DFT results

Within an optimally tuned hybrid (PBE-based, with a spin-orbit correction), Cs4SnTe3Se (Pnma) is found to have an excess of the minimum direct energy gap over Eg as predicted by the optimally tuned hybrid of 0.00 eV.